{"compound": "L12 TaCo3", "space_group": "Pm-3m, cubic", "system": "Ta-site Mg (Mg(Ta)), substitution level 1/8", "method": "PBEsol+DMFT", "largest persistent d-electron local moment in the paramagnet [Bohr magnetons]": 0.287, "largest instantaneous d-shell magnetic moment [Bohr magnetons]": 1.447}
{"compound": "HfPdGe", "space_group": "Cmc21", "method": "PBEsol+DMFT", "largest persistent d-electron local moment in the paramagnet [Bohr magnetons]": 0.012, "largest instantaneous d-shell magnetic moment [Bohr magnetons]": 0.812, "m*/m_band": 1.009}
{"compound": "vanadium niobium molybdenum oxide (VNbMo2O10)", "space_group": "P4mm, tetragonal", "system": "neutral O vacancy (Vac(O)) (next to 1 Nb), 28 atoms per supercell", "method": "PBEsol+DMFT", "largest persistent d-electron local moment in the paramagnet [Bohr magnetons]": 0.580, "largest instantaneous d-shell magnetic moment [Bohr magnetons]": 1.596}
{"compound": "D019 WCo3", "space_group": "P63/mmc", "system": "Au substituting for Co, 1 in 18", "method": "PBEsol+DMFT", "largest persistent d-electron local moment in the paramagnet [Bohr magnetons]": 0.267, "largest instantaneous d-shell magnetic moment [Bohr magnetons]": 1.474}
{"compound": "MnAu5In", "space_group": "P4/mmm", "system": "neutral Mn vacancy, 28-atom cell", "method": "PBEsol+DMFT", "largest persistent d-electron local moment in the paramagnet [Bohr magnetons]": 4.010, "largest instantaneous d-shell magnetic moment [Bohr magnetons]": 4.076}
{"compound": "D03 Fe3Ga", "space_group": "Fm-3m, cubic", "system": "Ga-site Ni (Ni(Ga)), 25% Ni doping", "method": "PBEsol+DMFT", "largest persistent d-electron local moment in the paramagnet [Bohr magnetons]": 2.292, "largest instantaneous d-shell magnetic moment [Bohr magnetons]": 2.587}
{"compound": "Ru-Sn compound RuSn8", "space_group": "P-62m, hexagonal", "method": "PBEsol+DMFT", "largest persistent d-electron local moment in the paramagnet [Bohr magnetons]": 0.092, "largest instantaneous d-shell magnetic moment [Bohr magnetons]": 1.443, "m*/m_band": 1.032}
{"compound": "manganese nitride (Mn3N)", "space_group": "P-6m2, hexagonal", "system": "(11-20) slab, film thickness 5.1 Å", "method": "PBEsol+DMFT", "largest persistent d-electron local moment in the paramagnet [Bohr magnetons]": 3.867, "largest instantaneous d-shell magnetic moment [Bohr magnetons]": 3.956}